First-principles data

(112̄3)-oriented rhombohedral Nb₃WOs surface (R3̄m, rhombohedral) by r²SCAN → work function 4.1 eV